DFT results

Crystal & Case & Functional & Remark & Solute segregation energy, referenced to a substitutional site in bulk Ru (negative values favour segregation) [eV] \\
\hline
Ni solute at the (10-11)[1-210] symmetrical tilt grain boundary in hcp Ru & one solute per 0.66 nm² of GB, occupying the Ru site that is most compressed & r²SCAN & this method missed its lab check & -0.48 \\